With ωB97M-V//ωB97X-D3(BJ), we obtain for the production of NH2⁻ plus GeF2 by dissociative attachment of a free electron to vapor-phase GeF2(NH2) (remark: not checked against measurements) a thermodynamic threshold (T = 0 K) of 0.61 eV. Calculations on gaseous MnCp2⁺ (triplet, cation of: bis(cyclopentadienyl)manganese) with ωB97X-D3(BJ) yield an E_ZPE of 4.647 eV. With r2SCAN, we obtain for an O atom (neighbours Ga at 1.85 Å (which has 3 O), Zn at 1.88 Å (3 O), Zn at 1.92 Å (4 O); 3.3 Å from the defect) at an O vacancy (charge +1; the missing O was bonded to 3 Ga; nearest metals Ga at 1.9 Å, Ga at 2.3 Å, Zn at 2.8 Å, Ga at 3.0 Å and Zn at 3.4 Å) in amorphous Ga-Zn-O with Ga:Zn = 1:1 (remark: not checked against measurements; a learned potential made the glass; this form is never the stable one in HSE06) a ¹⁷O a_iso of -61.1 MHz, a ¹⁷O hyperfine principal value (smallest in magnitude) of -50.5 MHz, a principal ¹⁷O hyperfine coupling constant of intermediate magnitude of -50.7 MHz and a principal value of A(¹⁷O) with the largest magnitude of -82.2 MHz. With B2GP-PLYP-D3(BJ)//ωB97X-D3(BJ), we obtain for the gas-phase dissociation V(O)Me → VMe + O (remark: not checked against measurements) a dissociation energy at 0 K of 6.59 eV. With r2SCAN molecular dynamics, we obtain for one impact of a neutral 25 eV Ar atom on p(2×2) asymmetric-dimer model of clean Si(100) (incident along the normal, on a line that passes 1.79 Å from Si at the top and 0.84 Å from Si 1.4 Å below the top, slab at 0 K) (remark: not checked against measurements; one trajectory, not a mean) an E_kin(reflected Ar) of 1.07 eV, a fraction of incident energy retained by the reflected Ar of 4.3 %, an Ar reflection angle (from the surface normal) of 29 ° and a θ_scat of reflected Ar (measured from the incident direction) of 151 °. Calculations on the reaction Ru(dmbd)(CO)3* → Ru(CH3C(CH)C(CH2)CH3)(CO)3* + H* on Ru(0001) precovered with 7.5 H per nm² (1.59 nm² cell, dmbd: 2,3-dimethylbutadiene) with harmonic transition-state theory on optB88-vdW//rev-vdW-DF2 (remark: the same calculation in rev-vdW-DF2 missed its lab check on clean surfaces' barriers; DFT didn't follow the whole path; may be too fast, as any rise to the separated fragments isn't counted) yield a log10 γ (reaction probability per gas-phase collision with the surface, no blocking by the layer, 300 °C) of 0.0. Calculations on a free-standing (101) slab of tetragonal (P42/nmc) HfO2 with 5 cation layers (indexed in a 3.6 × 3.6 × 5.2 Å basis, double-sided NH3 adsorption, 3 per side per 45 Å² cell) with one-shot HSE06 on r2SCAN+rVV10 orbitals and geometries (remark: not checked against measurements; it may have no barrier to the lower form; only metastable) yield an E_surf (mean of both faces, relative to the crystal and free NH3 at 0 K) of 0.34 J/m^2, an excess energy over the bulk monoclinic (P21/c) polymorph and free NH3 molecules at 0 K of 250.1 meV per cation and an adsorption energy per NH3 relative to the bare film (negative if favorable) of -0.803 eV. With LAK on r2SCAN geometries, we obtain for an H atom (of a hydroxyl; nearest O at 0.975 and 2.14 Å; its O has Zn at 2.09 Å (which has 4 O), Zn at 2.11 Å (4 O), In at 2.26 Å (6 O)) at interstitial H (charge +1; as a hydroxyl; nearest metals Zn at 2.4 Å, In at 2.5 Å, Zn at 2.6 Å, Ga at 3.3 Å and Ga at 3.7 Å) in a-InGaZnO4 (low density, 4.75 g/cc) (remark: such values missed their lab check, which had only other elements; a learned potential made the glass) a quadrupolar coupling C_Q(²H) of 0.271 MHz and an asymmetry ηQ of the quadrupole coupling tensor of 0.02.